Computed values

* Cr3GaC2 (P63/mmc): DFT-PBEsol cell parameter a 2.861 angstrom, unit-cell parameter c 16.98 angstrom, ρ 6.890 g/cc, average nearest-neighbor distance ⟨d_NN⟩ 2.060 angstrom, shortest C–neighbor distance in the first coordination shell 1.918 angstrom, d_max from C to its first coordination shell 2.040 angstrom
* tetragonal Ag6CdGa (P4/mmm, #123): DFT-HSE06 lowest zone-center optical phonon frequency (negative if imaginary) 68.46 cm⁻¹
* CsInSe3 (Cc), on the lattice of CsAlSe3: DFT-PBEsol calculated smallest valence-to-conduction band gap at the same k-point 1.462 eV
* trigonal GePb4Sn (P3m1, #156): PET-OMAD-S (machine-learned potential) heat of formation 0.26 eV/atom